According to CCSD(T)//ωB97X-D3(BJ), gas-phase negative ion formation via e⁻ + SnHCl2 → SnHCl⁻ + Cl (remark: not checked against measurements) has a thermochemical reaction threshold ΔE(0 K) of 0.97 eV.
At the transition-state theory on optB88-vdW//r2SCAN+rVV10 level, MoOF4 adsorbed on β-Si3N4(0001) with mixed OH/NH termination (6.0 and 6.0 groups per nm², respectively) (1.50 nm² cell, gas at 10 Pa) (remark: not checked against measurements; includes a surface proton's move; the slab has a lower form) shows a log10 θ_mol,eq (fractional, non-reactive) at 250 °C of -2.7.
According to r2SCAN+rVV10, the etch step (*Ge)(*GeH)2GeH + H2O(g) → (*GeH)2GeH(OH) + *GeH (H2O breaking the Ge-Ge back bond) on Ge(110) surface with each topmost Ge atom bonded to one H atom (1.36 nm² cell) (remark: not checked against measurements) has an adsorption energy E_ads before reaction (negative = exothermic) of -0.15 eV and a product energy minus the sum of the isolated reactant energies of 0.59 eV.
At the ωB97X-D3(BJ) level, gaseous SnClBr (name: bromochlorotin) shows a zero-point energy of 0.045 eV.
At the r2SCAN+rVV10 on r2SCAN geometries level, the recoil ejection of Cl from the surface of Si(111), with one H on each top Si atom, then modified (added HCl: 0.9 per nm²) (kick along the outward normal to the Cl atom, which has 1 Cl-Si bond to the surface and lies 0.15 Å below the highest atom, 1.15 nm² cell at 0 K) (remark: the same calculation in r2SCAN missed its lab check on differences between elements' cohesive energies) shows a rigid dissociation energy for loss of neutral Cl (no atoms relaxed) of 4.27 eV.
According to LAK, H_i in an W(110)/a-HfO2/W(110) stack (1.6 Å from the electrode's outer plane at interface 1, 8.8×10¹³ per cm²) (remark: one site in one model; only its sign was checked against measurements) has a change in the barrier to electrons at the gate electrode (positive when the effective work function goes up) of 0.02 eV.
At the rev-vdW-DF2 level, the reaction CH3C(O)NC* → CH3CO* + CN* on Ru(0001) (remark: not checked against measurements) shows a ΔE_r (each adsorbed species calculated separately) of 0.11 eV.
According to ωB97M-V/SMD//B3LYP-D4, the second transition state in the aqueous cleavage of the P-O bond of PO(OH)2-OPO(OH)2 (a cluster model of phosphosilicate glass) by HF with H3O⁺ (3 further explicit waters, etchant at 1 mol/L, its parts already together, associative path; at this point: H transfer) has a bond order (Wiberg) of the P–O linkage to the departing fragment of 0.50, an intrinsic atomic orbital partial charge on the central phosphorus atom of 2.28 e and a partial charge on the leaving oxygen from intrinsic atomic orbital analysis of -0.96 e.
At the rev-vdW-DF2 level, MeSH adsorbed on bare β-Mo2N(001) (coverage 0.69 per nm², reacted: split into CH3S (on Mo) and H (on Mo), 1 S-H bond opened) (remark: the same calculation in r2SCAN+rVV10 missed its lab check; the surface is metastable, as it has a lower form; other products may be lower) shows a reactive adsorption energy E_ads vs. gas-phase adsorbate (more negative = stronger binding) of -2.73 eV.
At the DFT (PBEsol) level, O diffusion along the coincidence interface of Mo(110) with Ti-terminated TiN(111) (matched at 14:13 surface cells, rotated by 0.8°, TiN strained by 0.2% and -2.7%) (remark: the same calculation in r2SCAN missed its lab check; an idealized interface; the saddle lies below the minimum in this method, so it's no true barrier) shows a change in diffusion activation energy from bulk to boundary (direction of lowest activation energy) of 1.76 eV and a lowest grain-boundary diffusion activation energy relative to bulk, including the segregation energy of -1.44 eV.
At the PBEsol on HSE06 geometries level, interstitial N in baddeleyite (ZrO2) (charge -2, spin 1/2, about C1 symmetry, nucleus: N with 3 Zr at 2.12 to 2.18 Å and 2 O at 2.20 to 2.42 Å, part of the defect and with the most spin) (remark: this charge is never the stable one) shows a ¹⁴N isotropic hyperfine coupling constant of 15.1 MHz, an axial part b of the ¹⁴N hyperfine interaction (A∥ = a_iso + 2b) of 30.1 MHz, an e²Qq/h (¹⁴N) of 4.57 MHz and a net unpaired spin inside the atomic Voronoi polyhedron of 0.658 electrons.
According to hybrid DFT (HSE06), F on the O site next to interstitial H in theta-Al2O3 (in its lowest form at each charge) (remark: it may have changed its form; a charge isn't stable at this strain; not checked against measurements) has a ΔE_form (+2% biaxial strain, (001) plane, q = -2, E_F at VBM) of -414 meV.
At the PBE0-D3(BJ)//ωB97X-D3(BJ) level, the gas-phase dissociative electron attachment e⁻ + BMe2(NH2) → BMe2⁻ + NH2 (remark: not checked against measurements) shows a thermochemical reaction threshold ΔE(0 K) of 5.78 eV.
At the PW6B95-D3(BJ)//ωB97X-D3(BJ) level, the product complex of the gas-phase ligand exchange GaF3 + AlH(CH3)2 → GaHF2 + Al(CH3)2F (singlet) (remark: not checked against measurements) shows an enthalpy relative to the separated reactants at 298 K of -320.2 kJ mol⁻¹.
At the r2SCAN + a Boltzmann size-effect model level, Cu3Sn (P63/mmc) ((11-20) top surface, current in that plane and perpendicular to [0001], single crystal with fully diffuse surfaces) (remark: not checked against measurements; its bulk resistivity comes from a calculation that missed its lab check) shows a thin-film resistivity at 295 K and 5 nm thickness of 18.5 uOhm cm, a thin-film resistivity at 295 K and 10 nm thickness of 13.0 uOhm cm and a thin-film resistivity at 295 K and 20 nm thickness of 10.1 uOhm cm.
According to r2SCAN+rVV10, NH adsorbed on amorphous SiO2 with 4.1 OH per nm² (coverage 0.69 per nm², reacted: NH2 (with H from the surface, on O)) (remark: this method missed its lab check; one small patch, and a learned potential made the glass; the surface is metastable, as it has a lower form; other products may be lower) has a reactive adsorption energy E_ads vs. gas-phase adsorbate (more negative = stronger binding) of -1.95 eV.